{"formula": "Sc2Co12Ge7", "sg": "P-6", "xc": "r2SCAN meta-GGA", "volume [A^3/atom]": 13.0}